First-principles data

Crystal & Symmetry & Case & Functional & Remark & Result & experiment \\
\hline
Zn3S2Te & P3m1 & -2% biaxial strain in the (0001) plane & PET-OMAD-S (machine-learned potential) & - & energy relative to the unstrained cell 7.475 meV/atom; mean in-plane stress, positive in tension -2.804 GPa & - \\
SnSiC2 & R3m & - & DFT (LDA) & - & volume 13.0 Å³/atom & - \\
BiP6 & #12 & uniaxially strained by +1% along [001] & DFT-PBEsol & - & volume 18.5 Å³/atom & - \\
Ta3Ti2C3Si2 & #160 & - & DFT-PBE & doubtful: it includes the strain energy of another functional's geometry & formation energy -0.62 eV/atom & - \\
HfNb2O6 & C2 & on the lattice of HfTi2O6 & rev-vdW-DF2 & - & density of states within about 0.2 eV of the Fermi level 0.642 states/eV per atom & - \\
SnGe & #51 & shear strain of +0.75% between the [100] and [010] directions & DFT-PBE & - & theoretical band gap 0.00 eV & - \\
Ag2As2SnS6 & #147 & - & DFT-PBE & - & elastic constant C11 96.33 GPa; elastic constant C12 35.88 GPa; elastic constant C13 2.40 GPa; elastic constant C33 4.57 GPa; elastic constant C44 -0.59 GPa & - \\
arsenic(III) telluride & - & nanosheet, under an in-plane biaxial strain of +1.6% & PBE0@PBE & - & ionization potential 5.37 eV & - \\
titania & #227 & (110)-plane biaxial strain: -0.75% & GFN1-xTB (tight binding) & doubtful & hole mass (harmonic mean over directions) 2.265 m_e & unstrained TiO2 (anatase, I41/amd): hole mass = 0.8 m_e (298 K) \\
Ga3RuC4 & #71 & - & DFT-PBEsol & - & density 6.564 g/cm³; mean distance to the nearest neighbour 1.810 Å; lattice constant a 3.064 Å; lattice constant b 4.103 Å; lattice constant c 14.42 Å; mean distance from the Ga site to its first shell of neighbours 2.400 Å & - \\
SrCd2As2 & #164 & uniaxial strain ∥ [1-100]: +3%, transverse dimensions constant & r2SCANh & - & theoretical band gap 1.06 eV & - \\
TaNb7C8 & #42 & - & DFT-PBE & - & density of states within about 0.4 eV of the Fermi level 0.740 states/eV per atom & - \\
CuAu-type NiPt & - & - & EAM (force field) & - & volume 12.6 Å³/atom & - \\
HfTi3O8 & #8 & (001)-plane biaxial strain: +2.4% & DFT-PBEsol & - & volume 12.8 Å³/atom & - \\
WMoO6 & P4mm & -0.8% biaxial strain in the (001) plane & HSE06@PBE & - & theoretical smallest direct gap 1.824 eV & - \\
PbZnSSe & #123 & - & DFT-PBEsol & - & volume 22.4 Å³/atom & - \\